Simulation summary

When Ca2V2O7 in C2/m is calculated with DFT-PBEsol, the shear modulus (Hill average) is 30.39 GPa, the Young's modulus (Hill average) is 80.60 GPa, the Poisson's ratio (Hill average) is 0.326, the longitudinal speed of sound in a polycrystal is 6.214 km/s and the transverse speed of sound in a polycrystal is 3.156 km/s.
We ran DFT-PBEsol on CsHSe in Ama2 and found that its static dielectric constant is 6.6.
We ran MS-PBEl on orpiment (As2S3) in P21/c (remark: doubtful: it includes the strain energy of another functional's geometry) and found that its formation energy is -0.09 eV per atom. As measured, As2S3 (P21/c) has a formation enthalpy of -96.2 kJ/mol (orpiment, 298.15 K).
When Al2AuCuS4 in I-4 is calculated with DFT-HSE06, the calculated band gap is 2.52 eV.
When Cd5Se4Te in I4/mmm is calculated with DFT-r2SCAN, the density of states within about 0.2 eV of the Fermi level is 0.132 states/eV per atom.
When IrC2 in Immm (on the lattice of IrB2) is calculated with MS2, the density of states within about 0.4 eV of the Fermi level is 0.494 states/eV per atom.
We ran DFT (LDA) on D022 vanadium trialuminide ((110) in-plane biaxial strain of +1%, no out-of-plane cell relaxation) and found that its density of states within about 0.2 eV of the Fermi level is 0.248 states/eV per atom, its mean Fermi velocity is 2.044 10⁵ m/s, its energy relative to the unstrained cell is 3.019 meV/atom and its mean in-plane stress, positive in tension is 3.398 GPa.
We ran DFT-HSE06 on AlBN2 in R3m and found that its calculated band gap is 4.52 eV.
When Mo2TaZr in Fm-3m is calculated with DFT (LDA), the volume is 16.6 Å³ per atom.
When Na2SiN2 in C2/m is calculated with DFT-r2SCAN, the volume is 15.5 Å³ per atom.
When AlGa4P4As in Imm2 is calculated with optB86b-vdW, the calculated smallest direct gap is 1.434 eV.
When ZnBa2 in I4/mcm is calculated with DFT (LDA), the density of states within about 0.2 eV of the Fermi level is 1.094 states/eV per atom.
We ran MS2 on SnRbH in P21/m (at the lattice parameters of KSnH) and found that its calculated smallest direct gap is 0.829 eV.
When ZrLiSe2 in P-3m1 (ε_[0001] = -1.5%, uniaxial) is calculated with MACE-MPA-0 (machine-learned potential), the energy relative to the unstrained cell is 1.359 meV/atom and the uniaxial stress, positive in tension is -1.419 GPa.
When InAlSb2 in P-4m2 (+1% biaxial strain in the (001) plane) is calculated with DFT-r2SCAN, the volume is 32.5 Å³ per atom.
We ran DFT-PBEsol on CaB2SiO6 in R-3 (+1% biaxial strain in the (11-20) plane) and found that its volume is 9.5 Å³ per atom.